DFT results

1. SiF2CH3 adsorbed on Si-terminated C54-TiSi2(111): rev-vdW-DF2 minimum adsorbate–surface Si–Ti distance 2.70 Å, minimum Si(ads)-Si(surf) bond distance 2.87 Å, C–H bond length in the adsorbate 1.10 Å, C–Si bond length in the adsorbate 1.88 Å, Si–F bond length in the adsorbate 1.64 Å